Computed values

CCSD(T)//ωB97X-D3(BJ) gives the gas-phase EI fragmentation SiFI<sub>2</sub> + e⁻ → [SiFI]⁺ + I + 2e⁻ (remark: not checked against measurements) a thermochemical threshold at 0 K of 10.74 eV.

CCSD(T)//ωB97X-D3(BJ) predicts that the gas-phase ion-pair formation e⁻ + POI → PI⁺ + O⁻ + e⁻ (remark: not checked against measurements) has a thermochemical threshold at 0 K of 13.41 eV.

ωB97M-V//ωB97X-D3(BJ) predicts that the gas-phase dissociative electron attachment e⁻ + GeHMeCl → GeHMe + Cl⁻ (remark: not checked against measurements) has a thermochemical threshold at 0 K of -0.52 eV.

CCSD(T)//ωB97X-D3(BJ) gives the gas-phase ion-pair formation e⁻ + SnMeCl2 → SnCl2⁻ + CH3⁺ + e⁻ (remark: not checked against measurements) a thermochemical threshold at 0 K of 9.15 eV.

PBE0-D3(BJ)//ωB97X-D3(BJ) gives electron-impact dissociative attachment of ZrOF gas forming ZrO and F⁻ (remark: not checked against measurements; a ground state's spin is unsure) a thermochemical threshold at 0 K of 3.05 eV.

ωB97M-V//ωB97X-D3(BJ) gives the gas-phase dissociative ionization e⁻ + Fe(CO)3(NH3) → Fe(CO)3⁺ + NH3 + 2 e⁻ (remark: not checked against measurements; far from the other functionals) a thermochemical threshold at 0 K of 7.83 eV.

ωB97M-V//ωB97X-D3(BJ) predicts that the SO<sub>2</sub> + O⁺ + 2e⁻ channel in the electron ionization of gas-phase SO<sub>3</sub> (remark: not checked against measurements) has a thermochemical threshold at 0 K of 17.21 eV.

B2GP-PLYP-D3(BJ)//ωB97X-D3(BJ) gives dissociative electron attachment to gas-phase CrO<sub>2</sub>F<sub>2</sub> yielding CrO<sub>2</sub>F⁻ + F (remark: not checked against measurements; the double hybrid and the other functionals disagree) a thermochemical threshold at 0 K of 2.70 eV.

PBE0-D3(BJ)//ωB97X-D3(BJ) gives the gas-phase dissociative ionization e⁻ + SbMe2(iPr) → SbMe(iPr) + CH3⁺ + 2 e⁻ (remark: not checked against measurements) a thermochemical threshold at 0 K of 12.48 eV.

B2GP-PLYP-D3(BJ)//ωB97X-D3(BJ) predicts that electron-impact dissociative attachment of GeCl<sub>2</sub>I<sub>2</sub> gas forming GeClI<sub>2</sub> and Cl⁻ (remark: not checked against measurements) has a thermochemical threshold at 0 K of 0.04 eV.

PBE0-D3(BJ)//ωB97X-D3(BJ) gives the gas-phase electron–AlCl₂(NiPr₂) collision process yielding the AlCl(NiPr₂)⁺ fragment ion, a neutral Cl atom and 2 free electrons (remark: not checked against measurements) a thermochemical threshold at 0 K of 11.19 eV.

r2SCAN-D4//ωB97X-D3(BJ) predicts that the IrCl + O⁺ + 2e⁻ channel in the electron ionization of gas-phase IrOCl (remark: not checked against measurements) has a thermochemical threshold at 0 K of 19.23 eV.